First-principles data

Q: What does HSE06 ΔSCF on r2SCAN geometries give for Ga on Ge's site next to P on Ge's site in diamond-cubic Ge (Fd-3m) (at the measured lattice, charge 0, atom: Ge with 1 P at 2.40 Å and 3 Ge at 2.46 to 2.47 Å, 2.4 Å from the defect) (remark: such values missed their lab check; one k-point can split like atoms by about 0.3 eV)?
A: The binding-energy shift of the Ge 2p photoemission peak from its position in the defect-free material is 0.39 eV.

Q: What does r2SCAN meta-GGA give for B on Al's site next to Be on Al's site in wurtzite AlN (P63mc) (charge -1) (remark: such values missed their lab check)?
A: The initial-state N 1s core-level binding energy shift relative to the pristine crystal for an atom 1.0 Å from the defect center is -0.55 eV, the initial-state N 1s BE shift vs. pristine bulk (one atom at 2.3 Å from the defect center, lower-valued of 2 distinct environments there) is -0.24 eV, the N 1s BE(defective) − BE(pristine), initial state only, single atom, higher-valued of 2 kinds of site at 2.3 Å from the defect centre is -0.16 eV, the mean initial-state N 1s binding energy shift of 2 atoms at 2.4 Å from the defect centre, relative to the pristine crystal is -0.94 eV, the initial-state N 1s core-level binding energy shift relative to the pristine crystal for an atom 3.1 Å from the defect center is -0.14 eV and the initial-state N 1s core-level binding energy shift relative to the pristine crystal for an atom 3.2 Å from the defect center is -0.82 eV.

Task: estimate the optB88-vdW//rev-vdW-DF2 result for the reaction Hf(cyclo[CCHCHCHCH])Cp(NH)Cl* → Hf(cyclo[CCHCHCHCH])CpCl* + NH* on Hf/N-terminated HfN(100) (remark: the same calculation in rev-vdW-DF2 missed its lab check).
Answer: transition-state energy relative to the adsorbed reactant 1.57 eV

Q: What does rev-vdW-DF2 on r2SCAN+rVV10 geometries give for one In atom on free-standing graphene with a single C vacancy, at 2% biaxial tension (remark: the same calculation in r2SCAN+rVV10 missed its lab check)?
A: The binding energy at the most stable site, relative to the free atom (positive = bound) is 2.77 eV, the energy at the penetration transition state, referenced to the free atom is 0.25 eV, the energy relative to an adatom on the pristine sheet at its deepest site is -1.65 eV and the transition-state energy for passing through the sheet, relative to an adatom on the pristine sheet is 1.37 eV.

Q: What does r2SCAN on r2SCAN+rVV10 geometries give for a surface W atom (bonded to H and 10 W, and to C and Al of the adsorbate; 0.1 Å above the adsorbate-free surface's top heavy atom) beside intact adsorbed AlEt3 on W(110) (clean surface) (coverage = 0.88/nm2) (remark: at best metastable, as a reacted form is lower)?
A: The initial-state Bader charge of W (no core hole) is 0.02 e and the final-state partial charge on W from Bader analysis, including the charge of the core hole is -0.61 e.

Q: What does r2SCAN meta-GGA give for monoclinic Hf0.5Zr0.5O2 (P21/c) alloyed with Mg and Ta at 6.25% and 12.5% of the metal sites, respectively (fully relaxed, single Hf13Zr13Ta4Mg2O64 SQS) (remark: not checked against measurements)?
A: The ΔE relative to the polar Pca2_1 phase is -67.0 meV per formula unit.

Q: What does r2SCAN meta-GGA give for a Ti atom (bonded to 3 N at 2.04 to 2.13 Å, 1 O at 2.25 Å and 1 Si at 2.57 Å; bonded to the added Si; in the electrode's outer plane that the polarization points towards) at Si on Zr's site (2.1 Å into the orthorhombic Hf0.5Zr0.5O2 from the electrode's outer plane that the polarization points towards) in a stack of TiN(111)–Hf0.5Zr0.5O2–TiN(111) sandwich structure with Hf0.5Zr0.5O2 in the orthorhombic phase (remark: one small model of the interface; includes a wider rearrangement of the stack; atoms move off their sites; the stack's own moments are left out)?
A: The ground-state atoms-in-molecules (AIM) charge on Ti is 1.37 e.

Q: What does r2SCAN meta-GGA give for hydrogen interstitial defect in amorphous In-Sn-Zn oxide of metal composition In:Sn:Zn = 1:1:1 (EF at CBM, ½H2 as reference state, 150-atom structure no. 4) (remark: a learned potential made the glass; the activation energy is too high, to judge by measurements on In-Ga-Zn oxides)?
A: The formation energy of the most stable site plus percolation barrier for migration, charge +1 is -0.37 eV.